TaWIr₆ (space group No. 123) was studied in PET-OMat-S (machine-learned potential) (remark: without LO-TO splitting), where its highest zone-center phonon equals 187 cm-1.
TaNi6Sn (space group P4/mmm) was studied in PET-OMat-S (machine-learned potential), where its lowest optical phonon at the zone centre (negative if imaginary) equals 111.3 cm⁻¹.
V₃Mo₃Au₂ (space group No. 155) (in the unit cell of V₃Mo₃Ni₂) was studied in PET-OMat-S (machine-learned potential), where its lowest optical phonon at the zone centre (negative if imaginary) equals 97.58 cm⁻¹.
Ir₂CoNi (space group No. 12) was studied in DFT-HSE06, where its formation energy equals -0.14 eV/atom.
InB4N5 (space group Imm2) was studied in DFT-r2SCAN (remark: without LO-TO splitting), where its highest zone-center phonon equals 1130 cm-1.
Mg₂Hg₄Se₅Te (space group No. 156) was studied in DFT-r2SCAN (remark: without LO-TO splitting), where its highest zone-center phonon equals 284 cm-1.
GdSiO (space group No. 12) (+2% uniaxial strain parallel to [112̄0]) was studied in DFT-PBEsol, where its longest distance from Si to its first shell of neighbours equals 2.416 Å and its mean transverse strain equals -0.537 %.
perovskite KZnF₃ (+3% (001) biaxial strain) was studied in DFT-r2SCAN, where its density equals 3.882 g/cm³, its mean distance to the nearest neighbour equals 2.204 Å, its shortest distance from Zn to its first shell of neighbours equals 1.985 Å, its longest distance from Zn to its first shell of neighbours equals 2.086 Å and its strain normal to the (001) plane equals -1.998 %. When unstrained KZnF3 (cubic perovskite, Pm-3m) is measured, the density is 4.024 g/cm³ (295 K, X-ray density).